Relaxed structures from a DFT study of K on Sn's site in Zn2SnO4 (P4122)

They can include metastable forms and reference structures, such as a clean host or a free molecule. Learned potentials proposed many of the starting structures, and made any amorphous part.

A periodic cell (KO160Sn39Zn80, charge +2, atomic moments summing to 2.6 μB), relaxed in r2SCAN:
280
Lattice="6.133 12.266 -8.6148 6.133 12.266 8.6148 12.266 -6.133 -8.6148" pbc="T T T"
Zn 16.979 6.117 -15.078
O 18.285 7.69 -15.128
O 16.8 3.199 -12.991
O 16.827 6.078 -12.972
O 16.812 9.343 -13.003
Sn 15.321 4.703 -12.913
Zn 18.39 10.908 -12.911
O 13.818 6.082 -12.847
O 13.862 9.343 -12.843
O 19.941 9.372 -12.797
Zn 16.84 7.696 -11.846
Zn 13.639 -0.015 -10.759
Sn 13.702 3.058 -10.762
O 12.328 4.57 -10.827
O 15.187 4.556 -10.848
Zn 13.632 6.13 -10.769
Sn 13.769 9.2 -10.781
O 12.342 10.676 -10.829
O 15.2 10.717 -10.836
O 18.458 10.721 -10.807
Zn 19.784 12.284 -10.77
O 12.324 1.564 -10.712
O 15.19 1.571 -10.679
O 15.19 7.687 -10.685
O 18.462 7.709 -10.722
O 12.253 7.802 -10.709
Sn 19.827 9.224 -10.726
O 18.461 13.841 -10.712
O 21.337 13.846 -10.686
Zn 10.791 9.662 -10.324
Zn 10.71 4.53 -9.703
Zn 16.833 4.577 -9.696
Zn 16.859 10.704 -9.679
K 10.193 12.329 -9.229
O 7.568 12.1 -8.756
O 13.72 -3.188 -8.666
O 13.833 0.061 -8.664
O 13.848 2.926 -8.695
O 13.83 6.189 -8.684
O 7.716 8.989 -8.703
O 13.853 9.065 -8.71
O 19.969 12.325 -8.67
O 19.985 15.19 -8.699
Zn 12.379 -4.723 -8.574
O 10.706 0.043 -8.568
Zn 12.271 1.369 -8.614
Sn 15.337 1.426 -8.611
O 10.706 6.137 -8.555
O 16.833 6.192 -8.558
Sn 9.18 7.47 -8.588
Zn 12.27 7.452 -8.585
Zn 18.399 7.506 -8.607
Sn 15.334 7.56 -8.604
O 16.818 12.314 -8.552
O 13.723 12.431 -8.638
Zn 18.409 13.636 -8.615
Sn 15.355 13.705 -8.631
Sn 21.47 13.701 -8.617
O 10.689 2.906 -8.536
O 10.669 8.962 -8.53
O 16.822 9.055 -8.532
Zn 12.398 14.021 -8.547
O 16.842 15.185 -8.539
Zn 13.789 -1.574 -7.556
Zn 13.842 10.732 -7.587
Zn 19.957 16.833 -7.55
Zn 7.686 4.533 -7.532
Zn 13.828 4.562 -7.54
Zn 7.632 10.59 -7.494
Zn 19.96 10.725 -7.516
O 9.317 12.955 -6.95
O 15.463 13.841 -6.558
O 9.329 -4.557 -6.549
Sn 10.793 -3.045 -6.468
Zn 10.896 0.005 -6.465
O 9.345 1.567 -6.55
O 12.213 1.564 -6.514
O 15.481 1.597 -6.537
Sn 10.838 3.06 -6.468
O 6.07 7.696 -6.515
O 9.339 7.66 -6.53
O 12.212 7.699 -6.511
O 15.47 7.708 -6.541
O 18.343 7.706 -6.505
Sn 10.817 9.167 -6.466
Sn 16.964 9.2 -6.46
O 12.166 10.702 -6.518
O 18.34 13.817 -6.518
O 21.596 13.839 -6.545
O 12.191 13.909 -6.499
Sn 16.976 15.319 -6.469
Sn 10.842 15.476 -6.536
Zn 17.03 18.375 -6.494
O 9.319 -1.557 -6.369
O 12.194 -1.571 -6.385
O 9.34 4.544 -6.386
O 12.217 4.559 -6.407
O 15.477 4.572 -6.372
Zn 10.901 6.112 -6.443
Zn 17.032 6.145 -6.449
Sn 4.68 9.184 -6.444
O 9.294 10.567 -6.382
O 6.045 10.686 -6.368
O 15.454 10.687 -6.393
O 18.335 10.7 -6.392
Zn 17.026 12.261 -6.449
O 9.08 14.134 -6.372
O 15.482 16.808 -6.382
O 18.349 16.816 -6.416
O 21.597 16.828 -6.371
O 12.251 16.911 -6.385
Zn 11.181 12.315 -6.19
Zn 7.699 1.551 -5.402
Zn 13.829 1.563 -5.388
Zn 7.677 7.674 -5.379
Zn 13.833 7.68 -5.379
Zn 13.876 13.833 -5.353
Zn 19.954 13.809 -5.378
Zn 19.964 19.949 -5.393
Zn 7.384 13.849 -5.166
O 10.702 -0.045 -4.358
O 4.57 3.227 -4.403
O 10.696 3.208 -4.397
O 16.849 3.224 -4.385
O 4.562 6.078 -4.364
O 10.714 6.071 -4.362
O 10.711 9.347 -4.393
O 16.799 9.331 -4.394
O 16.825 12.185 -4.358
O 16.812 15.438 -4.399
O 10.671 15.475 -4.447
O 10.702 18.345 -4.357
O 16.85 18.271 -4.406
Zn 6.16 -1.369 -4.344
Sn 9.204 -1.408 -4.301
Sn 9.208 4.703 -4.321
Zn 12.28 4.742 -4.305
Sn 15.343 4.709 -4.299
Zn 6.127 4.769 -4.314
O 7.703 6.067 -4.253
O 16.855 6.074 -4.343
Sn 9.17 10.808 -4.322
Sn 15.313 10.827 -4.32
Zn 18.402 10.843 -4.278
Zn 6.097 10.852 -4.279
O 10.678 12.195 -4.307
O 13.775 12.176 -4.292
Sn 15.328 16.93 -4.316
Sn 9.193 16.978 -4.303
Zn 12.265 17.032 -4.297
Zn 18.414 16.968 -4.321
O 7.694 -0.044 -4.228
O 13.833 -0.049 -4.248
O 7.719 3.197 -4.247
O 13.863 3.208 -4.22
O 13.84 6.074 -4.247
O 7.701 9.322 -4.22
O 13.82 9.335 -4.222
O 19.967 9.354 -4.208
Zn 12.248 10.786 -4.215
O 7.674 12.186 -4.241
O 19.957 12.203 -4.241
O 13.831 15.462 -4.225
O 19.971 15.469 -4.223
O 13.858 18.341 -4.241
Zn 4.538 1.595 -3.286
Zn 16.839 19.839 -3.349
Zn 10.721 1.572 -3.238
Zn 4.567 7.676 -3.215
Zn 10.722 7.675 -3.221
Zn 16.861 7.698 -3.22
Zn 16.845 13.799 -3.223
Zn 10.686 13.87 -3.208
Zn 10.708 19.967 -3.239
O 2.86 1.503 -2.263
O 9.077 4.552 -2.257
O 9.058 10.687 -2.253
Sn 7.581 3.074 -2.198
Sn 13.711 3.071 -2.151
O 2.965 4.546 -2.22
O 6.21 4.567 -2.22
O 12.34 4.57 -2.207
O 15.221 4.555 -2.228
Zn 7.517 6.137 -2.16
Zn 13.655 6.132 -2.153
O 6.191 10.698 -2.201
O 12.333 10.687 -2.174
O 15.192 10.691 -2.248
O 18.493 10.668 -2.209
Zn 13.639 12.262 -2.155
O 9.069 16.824 -2.237
O 12.315 16.815 -2.22
O 15.191 16.809 -2.245
Zn 13.629 18.377 -2.165
Sn 13.708 21.445 -2.155
Zn 7.477 0.026 -2.137
O 6.148 1.581 -2.055
O 9.047 1.566 -2.078
Sn 1.521 3.035 -2.092
O 6.193 7.697 -2.098
O 9.071 7.718 -2.08
O 12.338 7.698 -2.095
O 15.208 7.71 -2.073
O 18.455 7.709 -2.06
Sn 7.564 9.195 -2.149
Sn 13.718 9.191 -2.136
Zn 7.509 12.262 -2.136
O 12.317 13.827 -2.111
O 15.182 13.826 -2.081
O 9.048 13.857 -2.064
Sn 13.696 15.321 -2.149
O 12.335 19.96 -2.111
O 15.267 20 -2.061
Zn 4.606 4.553 -1.054
Zn 10.713 4.572 -1.091
Zn 16.858 4.589 -1.056
Zn 10.694 10.712 -1.077
Zn 16.868 10.698 -1.1
Zn 10.708 16.843 -1.072
O 7.808 3.016 -0.108
O 7.709 6.22 -0.07
O 13.862 6.188 -0.057
O 13.855 9.047 -0.074
O 7.722 9.067 -0.086
O 7.699 12.328 -0.054
O 13.826 12.317 -0.059
O 7.707 15.198 -0.057
O 13.844 15.171 -0.087
O 13.806 18.405 -0.08
O 10.708 6.191 0.042
Zn 6.131 7.518 -0.003
Zn 12.287 7.497 0.001
Sn 9.215 7.578 -0.012
Sn 15.362 7.564 -0.008
Zn 12.266 13.636 0
Sn 9.198 13.702 0.011
Sn 15.338 13.676 -0.006
Zn 12.26 19.769 0.004
O 4.681 2.939 0.103
O 4.576 6.192 0.073
O 16.89 6.219 0.059
O 4.557 9.065 0.079
O 10.703 9.06 0.079
O 16.813 9.076 0.088
O 10.695 12.325 0.054
O 10.688 15.193 0.082
O 10.702 18.46 0.052
O 10.695 21.334 0.091
Zn 7.727 4.649 1.079
Zn 7.685 10.704 1.064
Zn 13.819 10.701 1.064
O 6.085 7.729 2.1
O 9.349 7.703 2.066
O 12.209 7.686 2.103
Sn 4.701 9.222 2.142
Sn 10.843 9.187 2.144
Zn 10.892 12.268 2.147
O 9.341 13.841 2.082
O 12.206 13.829 2.099
Sn 10.834 15.336 2.149
O 3.176 4.601 2.232
Zn 4.759 6.197 2.179
O 6.081 10.714 2.205
O 9.344 10.672 2.221
O 12.207 10.693 2.207
O 9.339 16.824 2.242
O 12.208 16.834 2.203
Zn 10.881 18.392 2.154
Zn 7.699 7.681 3.218
Zn 7.693 13.851 3.249
O 10.687 9.315 4.234
Sn 9.19 10.825 4.267
Zn 6.131 10.863 4.298
O 7.683 12.184 4.348
O 10.707 12.184 4.253
Sn 9.195 16.97 4.317
O 7.701 9.33 4.389
O 9.138 10.585 6.342
Zn 7.523 12.335 6.402
O 6.26 10.742 6.451

A periodic cell (KO64Sn15Zn32, atomic moments summing to 0.9 μB), relaxed in r2SCAN with forces of up to 0.21 eV/Å left:
112
Lattice="6.133 6.133 -8.6148 6.133 -6.133 -8.6148 -6.133 6.133 -8.6148" pbc="T T T"
O 6.05 4.591 -23.657
Zn 4.776 6.199 -23.695
O 4.569 3.283 -21.656
O 4.562 6.116 -21.612
O 7.719 3.204 -21.453
Zn 6.114 4.804 -21.509
O 3.178 1.924 -19.477
O 2.951 4.64 -19.464
O 6.204 4.582 -19.459
O 6.254 1.561 -19.378
Sn 7.583 3.092 -19.354
O 9.084 1.605 -19.268
Sn 1.473 3.187 -19.271
O 2.908 7.658 -19.301
Zn 4.608 4.522 -18.275
O 7.669 0.079 -17.283
Zn 5.844 1.369 -17.349
O 1.41 2.93 -17.297
O 7.716 2.973 -17.313
O 1.548 6.152 -17.273
O 1.583 8.962 -17.303
O 10.762 0.185 -17.186
Sn 9.119 1.464 -17.18
O 4.668 2.975 -17.179
O 4.594 6.161 -17.151
Sn 3.084 7.477 -17.243
K 2.151 0.221 -16.633
Zn 1.553 4.511 -16.143
Zn 7.654 4.566 -16.128
Zn 1.479 9.754 -15.558
O 6.086 1.584 -15.153
Sn 4.605 3.013 -15.188
O 3.149 7.73 -15.157
Zn 4.765 0.073 -15.06
O -0.034 1.607 -15.149
O 9.341 1.595 -15.129
Zn 4.771 6.095 -15.064
Zn -1.385 6.156 -15.066
O -0.01 7.829 -15.11
Sn -1.509 9.253 -15.089
O 6.048 -1.575 -14.981
O 9.302 -1.523 -15.001
Sn -1.449 3.098 -15.037
O 6.037 4.535 -15.031
O -0.074 4.601 -14.992
O 3.182 4.581 -14.971
O 3.275 1.53 -14.892
Zn 7.639 1.582 -14.015
Zn 1.597 1.616 -13.944
Zn 1.582 7.61 -13.9
O 4.548 -2.937 -12.995
O -1.563 3.206 -12.98
O 4.6 3.236 -12.997
Zn 6.142 4.639 -13.021
O -1.54 6.084 -12.998
Sn 3.08 -1.412 -12.896
Zn 6.137 -1.409 -12.91
Sn 9.184 -1.377 -12.92
O 1.556 -0.061 -12.861
O 4.596 -0.089 -12.944
O 7.676 -0.031 -12.873
Sn -3.043 4.698 -12.874
Zn 0.026 4.74 -12.901
Sn 3.113 4.681 -12.897
O 4.609 6.07 -12.939
O 7.721 -2.902 -12.781
O 1.581 3.236 -12.799
O 7.694 3.22 -12.824
O 1.598 6.046 -12.813
Zn -1.33 7.747 -12.021
Zn 4.556 1.578 -11.902
Zn 4.54 7.706 -11.852
Zn -1.563 1.566 -11.819
O 2.929 -1.547 -10.841
O 6.167 -1.52 -10.816
Zn 1.373 0.018 -10.761
Zn 7.48 0.038 -10.788
Sn 7.569 3.047 -10.757
O -3.147 4.376 -10.845
O 0.074 4.57 -10.822
O 2.954 4.559 -10.816
O 6.223 -4.494 -10.729
O 0.06 1.576 -10.702
O 2.928 1.587 -10.676
O 6.159 1.594 -10.71
Sn 1.438 3.078 -10.741
O 6.242 4.598 -10.688
Zn 1.414 6.124 -10.721
O -3.135 6.759 -10.403
Zn 4.556 -1.489 -9.692
Zn -1.528 4.542 -9.67
Zn 4.564 4.635 -9.636
Zn 5.961 -4.387 -8.692
O 1.572 0.066 -8.651
O 1.566 2.942 -8.671
Zn 6.131 1.346 -8.623
Zn -0.002 1.365 -8.603
Sn 3.05 1.453 -8.608
O 4.444 -3.098 -8.495
O 4.562 0.095 -8.518
O -1.582 2.857 -8.516
O 4.537 2.957 -8.526
O -1.508 5.999 -8.451
Zn 1.489 4.621 -7.537
O -0.068 1.552 -6.482
O 3.203 1.595 -6.525
Sn -1.435 3.053 -6.456
O 3.186 -1.563 -6.33
O -3.004 4.457 -6.342
Zn 1.546 1.607 -5.365
O 1.569 -0.07 -4.304
Zn 1.146 0.055 -2.389

A periodic cell (KO64Sn15Zn32, charge +2, net moment 1 μB), relaxed in HSE06 with forces of up to 0.18 eV/Å left:
112
Lattice="6.133 6.133 -8.6148 6.133 -6.133 -8.6148 -6.133 6.133 -8.6148" pbc="T T T"
Zn 4.705 6.103 -23.741
O 4.522 3.213 -21.669
O 4.538 6.022 -21.659
Zn 6.106 4.708 -21.55
O 7.711 3.209 -21.471
Zn 4.538 7.572 -20.571
O 2.949 4.545 -19.503
O 6.216 4.589 -19.463
Sn 1.553 3.007 -19.399
Sn 7.589 3.101 -19.426
O 6.17 1.625 -19.298
O 9.052 1.602 -19.308
O 2.988 7.739 -19.293
Zn 4.598 4.534 -18.303
O 7.817 3.043 -17.353
O 7.61 0.198 -17.266
Sn 9.224 1.465 -17.263
O 1.427 3.038 -17.265
O 1.556 6.183 -17.305
O 1.594 8.998 -17.334
O 10.676 0.073 -17.194
Zn 0.037 1.349 -17.22
Zn 6.273 1.792 -17.168
O 4.575 6.174 -17.174
Sn 3.062 7.499 -17.216
O 4.666 2.957 -17.107
Zn 1.547 4.678 -16.067
Zn 1.518 10.538 -16.078
O 3.2 0.738 -15.578
O 9.315 1.606 -15.197
O 3.216 7.697 -15.164
O -0.121 1.557 -15.142
O 6.056 1.673 -15.113
Sn -1.459 3.078 -15.1
Sn 4.726 3.232 -15.145
Zn -1.388 6.145 -15.09
O -0.071 7.706 -15.142
Sn -1.455 9.188 -15.105
O 2.968 1.88 -15.009
O -0.084 4.561 -15.009
O 3.2 4.618 -14.972
O 6.117 4.66 -15.016
Zn 4.779 6.206 -15.037
O -0.102 10.678 -15.021
Zn 5.085 0.07 -14.792
Zn 7.737 1.578 -13.97
Zn 1.551 7.692 -14.012
Zn 1.253 1.6 -13.801
O 4.562 3.246 -13.059
O 4.574 -2.9 -13.023
Sn 9.162 -1.448 -12.967
O -1.59 3.178 -13.023
O -1.564 6.057 -12.98
O 7.682 -2.912 -12.868
Sn 3.046 -1.432 -12.949
O 1.542 -0.062 -12.862
O 4.562 -0.07 -12.923
O 7.659 -0.086 -12.898
Sn 3.089 4.748 -12.908
Zn 0.021 4.798 -12.945
Zn 6.146 4.752 -12.916
O 4.592 6.094 -12.948
Zn 6.116 -1.498 -12.804
O 7.714 3.213 -12.835
O 1.585 3.26 -12.814
O 1.582 6.094 -12.85
Zn -1.6 7.733 -11.896
Zn 4.591 1.611 -11.848
O 2.948 -1.57 -10.902
O -3.114 4.448 -10.9
O 2.961 4.59 -10.855
O 6.266 -1.635 -10.765
Zn 1.376 0.021 -10.781
Zn 7.505 -0.029 -10.779
Sn 1.509 3.107 -10.768
Sn 7.588 3.06 -10.77
O 0.093 4.571 -10.822
O 6.284 4.61 -10.781
Zn 1.344 6.195 -10.757
O -3.259 7.662 -10.832
O 6.212 -4.531 -10.667
O 2.926 1.596 -10.71
O 6.225 1.574 -10.748
O -0.007 1.712 -10.744
Zn -1.453 3.552 -10.324
Zn 4.589 -1.555 -9.71
Zn 4.617 4.589 -9.698
K -2.043 6.191 -9.238
O 1.573 0.114 -8.72
O 1.606 2.953 -8.729
O -4.721 5.956 -8.728
O 4.558 0.076 -8.59
Zn 0.005 1.36 -8.599
Zn 6.129 1.382 -8.633
Sn 3.083 1.455 -8.644
O 4.561 2.933 -8.552
O 4.585 -3.198 -8.535
O -1.598 2.853 -8.536
Zn 1.566 4.621 -7.607
Zn 1.589 -1.465 -7.549
O 3.203 1.576 -6.582
O -0.055 1.621 -6.522
Sn -1.45 3.075 -6.478
O -0.103 4.589 -6.535
O 3.214 -1.569 -6.387
O -2.964 4.457 -6.37
O 3.179 4.543 -6.411
Zn 1.571 1.565 -5.401
Sn 3.072 -1.433 -4.343
O 1.578 -0.084 -4.303
Zn -1.53 1.588 -3.206
Zn 1.411 0.1 -2.267

A periodic cell (KO64Sn15Zn32, charge +1), relaxed in HSE06 with forces of up to 0.17 eV/Å left:
112
Lattice="6.133 6.133 -8.6148 6.133 -6.133 -8.6148 -6.133 6.133 -8.6148" pbc="T T T"
Zn 4.706 6.113 -23.746
O 4.53 3.221 -21.668
O 4.531 6.022 -21.651
O 7.71 3.206 -21.472
Zn 6.1 4.713 -21.548
Zn 4.54 7.581 -20.567
O 2.962 4.572 -19.491
O 6.219 4.589 -19.464
Sn 7.584 3.092 -19.425
O 6.172 1.613 -19.311
O 9.052 1.599 -19.316
Sn 1.551 3.029 -19.265
O 2.993 7.752 -19.288
Zn 4.596 4.521 -18.3
O 7.821 3.04 -17.36
O 7.627 0.194 -17.27
Sn 9.245 1.469 -17.268
O 1.462 2.953 -17.283
O 1.551 6.176 -17.307
O 1.597 8.996 -17.332
O 10.71 0.101 -17.191
Zn 0.136 1.469 -17.188
Zn 6.301 1.77 -17.159
O 4.583 6.17 -17.176
Sn 3.056 7.479 -17.216
O 4.717 2.941 -17.123
Zn 1.517 4.52 -16.193
Zn 1.514 10.547 -16.087
O 3.201 0.709 -15.499
O 9.309 1.609 -15.195
Sn 4.713 3.229 -15.168
O 3.214 7.688 -15.167
O -0.138 1.559 -15.104
O 6.058 1.674 -15.106
Sn -1.464 3.085 -15.1
Zn -1.376 6.142 -15.094
O -0.073 7.716 -15.143
Sn -1.462 9.194 -15.097
O 2.972 1.881 -14.993
O -0.085 4.561 -15.008
O 3.189 4.61 -14.985
O 6.111 4.647 -15.025
Zn 4.776 6.194 -15.041
O -0.101 10.681 -15.019
Zn 5.098 0.066 -14.781
Zn 7.742 1.58 -13.965
Zn 1.551 7.684 -14.017
Zn 1.253 1.601 -13.797
O 4.555 3.236 -13.069
O 4.563 -2.906 -13.035
Sn 3.048 -1.438 -12.953
O -1.601 3.186 -13.016
Zn 0.024 4.793 -12.96
O -1.56 6.052 -12.989
O 4.589 6.083 -12.96
Sn 9.15 -1.46 -12.946
O 1.544 -0.067 -12.861
O 4.56 -0.076 -12.92
O 7.659 -0.079 -12.902
Sn 3.085 4.743 -12.925
Zn 6.14 4.735 -12.928
O 1.581 6.091 -12.854
O 7.681 -2.906 -12.826
Zn 6.125 -1.528 -12.792
O 7.718 3.214 -12.827
O 1.586 3.259 -12.81
Zn 4.595 1.608 -11.851
Zn -1.606 7.732 -11.91
O 2.946 -1.576 -10.904
O -3.114 4.459 -10.895
O 2.969 4.588 -10.862
O -3.272 7.654 -10.912
O 6.246 -1.599 -10.794
Zn 1.385 0.017 -10.779
Zn 7.496 -0.024 -10.78
Sn 1.515 3.112 -10.765
Sn 7.589 3.068 -10.766
O 0.099 4.574 -10.822
O 6.279 4.61 -10.796
Zn 1.354 6.196 -10.767
O 6.19 -4.527 -10.706
O 2.931 1.598 -10.704
O 6.221 1.588 -10.744
O 0.009 1.708 -10.745
Zn -1.457 3.588 -10.302
Zn 4.612 -1.56 -9.708
Zn 4.628 4.62 -9.693
K -2.126 6.295 -9.223
O 1.576 0.116 -8.717
O 1.608 2.957 -8.727
O -4.737 5.946 -8.741
O 4.556 0.083 -8.586
Zn 0.005 1.359 -8.6
Zn 6.136 1.373 -8.63
Sn 3.083 1.461 -8.634
O 4.541 -3.177 -8.526
O -1.598 2.841 -8.535
O 4.559 2.946 -8.547
Zn 1.587 -1.473 -7.551
Zn 1.572 4.625 -7.601
O 3.197 1.586 -6.575
O -0.05 1.617 -6.517
Sn -1.45 3.063 -6.482
O -0.107 4.581 -6.547
O 3.206 -1.565 -6.384
O -2.973 4.433 -6.375
O 3.178 4.549 -6.404
Zn 1.568 1.59 -5.359
Sn 3.064 -1.425 -4.34
O 1.56 -0.095 -4.32
Zn -1.525 1.582 -3.218
Zn 1.374 0.134 -2.289

A periodic cell (KO64Sn15Zn32, net moment 1 μB), relaxed in HSE06 with forces of up to 0.10 eV/Å left:
112
Lattice="6.133 6.133 -8.6148 6.133 -6.133 -8.6148 -6.133 6.133 -8.6148" pbc="T T T"
Zn 4.716 6.109 -23.749
O 4.54 3.223 -21.671
Zn 6.101 4.716 -21.556
O 4.528 6.026 -21.646
O 7.706 3.201 -21.472
Zn 4.541 7.598 -20.567
O 2.952 4.57 -19.498
O 6.217 4.587 -19.462
Sn 7.589 3.097 -19.427
O 6.18 1.616 -19.31
O 9.056 1.601 -19.32
Sn 1.535 3.006 -19.271
O 2.989 7.738 -19.301
Zn 4.581 4.516 -18.311
O 7.822 3.039 -17.363
O 7.641 0.199 -17.27
Sn 9.275 1.472 -17.275
O 1.464 2.981 -17.286
O 1.548 6.179 -17.308
O 1.587 8.985 -17.349
O 10.699 0.084 -17.178
Zn 6.307 1.761 -17.162
O 4.576 6.17 -17.187
Sn 3.047 7.49 -17.229
Zn 0.313 1.356 -17.108
O 4.722 2.943 -17.127
Zn 1.517 4.531 -16.195
Zn 1.503 10.68 -16.199
O 3.174 0.698 -15.365
O 9.315 1.612 -15.2
Sn 4.705 3.223 -15.171
O 3.214 7.68 -15.177
O -0.137 1.565 -15.083
O 6.052 1.664 -15.114
Sn -1.462 3.091 -15.107
Zn -1.38 6.144 -15.092
Zn 4.766 6.192 -15.05
O -0.077 7.71 -15.142
Sn -1.449 9.204 -15.102
O -0.085 4.568 -15.008
O 3.19 4.619 -14.99
O 6.107 4.643 -15.026
O -0.09 10.684 -15.019
O 2.975 1.906 -14.936
Zn 5.094 0.056 -14.78
Zn 7.75 1.573 -13.978
Zn 1.554 7.691 -14.028
Zn 1.255 1.605 -13.778
O 4.534 3.225 -13.081
O 4.562 -2.911 -13.039
Sn 3.042 -1.443 -12.972
O -1.589 3.193 -13.021
Zn 0.019 4.793 -12.957
O -1.559 6.054 -12.988
O 4.572 6.094 -12.977
Sn 9.152 -1.466 -12.946
O 1.542 -0.067 -12.85
O 4.56 -0.084 -12.915
O 7.659 -0.085 -12.916
Sn 3.081 4.743 -12.928
Zn 6.135 4.753 -12.927
O 1.577 6.095 -12.857
O 7.674 -2.902 -12.841
Zn 6.124 -1.532 -12.794
O 7.734 3.193 -12.845
O 1.573 3.269 -12.8
Zn 4.596 1.609 -11.856
Zn -1.605 7.732 -11.905
O 2.946 -1.572 -10.914
O -3.118 4.446 -10.902
O 6.204 4.52 -10.894
O 2.963 4.596 -10.861
O -3.269 7.672 -10.945
O 6.242 -1.605 -10.801
Zn 1.386 0.016 -10.779
Zn 7.502 -0.043 -10.781
O 6.223 1.555 -10.757
Sn 1.513 3.114 -10.757
Sn 7.577 3.058 -10.781
O 0.101 4.58 -10.81
Zn 1.36 6.199 -10.763
O 6.188 -4.533 -10.718
O 2.934 1.602 -10.701
O 0.019 1.701 -10.747
Zn -1.47 3.643 -10.274
Zn 4.616 -1.564 -9.712
Zn 4.655 4.628 -9.696
K -2.218 6.377 -9.16
O -4.667 5.978 -8.799
O 1.576 0.113 -8.715
O 1.608 2.96 -8.721
O 4.555 0.084 -8.588
Zn 0.001 1.355 -8.604
Zn 6.136 1.382 -8.636
Sn 3.083 1.463 -8.628
O 4.526 -3.15 -8.521
O -1.59 2.834 -8.541
O 4.561 2.943 -8.549
Zn 1.581 4.634 -7.599
Zn 1.589 -1.48 -7.548
O 3.2 1.591 -6.572
O -0.104 4.58 -6.557
O -0.052 1.614 -6.518
Sn -1.454 3.065 -6.486
O 3.204 -1.554 -6.38
O -2.977 4.414 -6.381
O 3.178 4.547 -6.402
Zn 1.566 1.574 -5.334
Sn 3.059 -1.423 -4.333
O 1.557 -0.097 -4.292
Zn -1.51 1.58 -3.217
Zn 1.355 0.065 -2.143

A periodic cell (KO64Sn15Zn32, charge -1), relaxed in HSE06 with forces of up to 0.20 eV/Å left:
112
Lattice="6.133 6.133 -8.6148 6.133 -6.133 -8.6148 -6.133 6.133 -8.6148" pbc="T T T"
Zn 4.805 6.152 -23.723
O 4.572 3.226 -21.666
Sn 3.084 4.703 -21.558
Zn 6.148 4.738 -21.552
O 4.588 6.068 -21.629
O 7.706 3.174 -21.417
Zn 4.581 7.675 -20.477
O 2.953 4.555 -19.5
O 6.217 4.576 -19.462
Sn 7.555 3.068 -19.372
O 6.149 1.584 -19.272
O 9.031 1.567 -19.279
O 2.946 7.69 -19.301
Zn 4.613 4.588 -18.299
O 1.141 3.205 -17.455
O 7.638 0.121 -17.255
O 7.777 2.97 -17.316
O 1.56 6.2 -17.305
O 1.576 8.976 -17.345
O 10.748 0.125 -17.207
Sn 9.189 1.432 -17.227
Zn 6.194 1.641 -17.157
K 3.022 1.81 -17.192
O 4.571 6.197 -17.159
Sn 3.067 7.526 -17.233
O 4.947 3.175 -17.013
Zn 1.512 4.601 -16.159
Zn 7.633 4.6 -16.133
Zn 1.606 10.51 -16.067
O -0.015 1.589 -15.196
O 9.365 1.568 -15.179
O 3.185 7.687 -15.163
O 5.957 -1.513 -15.102
Zn 4.527 0.029 -15.082
O 6.051 1.509 -15.133
Sn -1.424 3.07 -15.091
Zn -1.378 6.149 -15.073
Zn 4.753 6.116 -15.063
O -0.069 7.724 -15.133
Sn -1.448 9.213 -15.1
O -0.055 10.691 -15.07
O 9.341 -1.561 -15.019
Sn 4.724 3.076 -15
O 3.178 4.549 -14.963
O -0.089 4.581 -14.995
O 6.092 4.595 -14.909
O 3.34 1.609 -14.804
Zn 7.69 1.546 -14.03
Zn 1.602 1.555 -13.975
Zn 1.55 7.673 -13.986
O 4.554 -2.971 -12.988
Zn 6.146 -1.324 -13.006
O -1.575 3.174 -13.047
O -1.579 6.042 -12.991
O 4.523 6.084 -12.953
O 7.674 -2.851 -12.93
O 1.574 -0.096 -12.853
O 4.554 -0.101 -12.921
O 7.742 -0.049 -12.899
O 7.708 3.167 -12.862
O 4.598 3.289 -12.914
Zn -0.018 4.743 -12.909
Sn 3.049 4.701 -12.905
Sn 3.084 -1.471 -12.85
O 1.559 3.227 -12.797
Zn 6.12 4.816 -12.843
O 1.546 6.067 -12.836
Zn 4.566 1.563 -11.88
Zn -1.609 7.69 -11.86
Zn 4.573 7.677 -11.817
O 6.172 -1.536 -10.951
O -3.165 4.445 -10.983
O -3.331 7.75 -10.999
Sn 7.545 -3.054 -10.845
O 2.927 -1.601 -10.821
Zn 1.374 0.012 -10.773
Zn 7.508 -0.015 -10.789
Sn 7.585 3.045 -10.8
O 0.056 4.557 -10.781
O 2.924 4.573 -10.83
Zn -4.516 6.164 -10.759
O 6.215 -4.622 -10.718
O 0.068 1.59 -10.715
O 2.922 1.592 -10.672
O 6.201 1.578 -10.747
Sn 1.447 3.08 -10.748
O 6.311 4.627 -10.742
Zn 1.332 6.15 -10.742
Zn -1.602 4.382 -9.78
Zn 4.638 -1.533 -9.718
Zn 4.622 4.608 -9.711
Zn 6.04 -4.481 -8.707
O 1.566 0.086 -8.664
O 1.584 2.945 -8.69
O -3.794 5.673 -8.703
O 4.567 0.086 -8.572
Zn -0.004 1.386 -8.595
Sn 3.067 1.446 -8.619
Zn 6.136 1.389 -8.639
O 4.468 -3.159 -8.529
O -1.577 2.845 -8.505
O 4.549 2.947 -8.544
O -2.322 5.694 -8.539
Zn 1.51 4.605 -7.522
O 3.21 1.591 -6.564
O -0.069 1.575 -6.489
O 3.204 -1.598 -6.411
Sn -1.455 3.04 -6.434
O -2.965 4.446 -6.252
Zn 1.565 1.562 -5.358
Sn 3.048 -1.469 -4.383
O 1.581 -0.095 -4.306
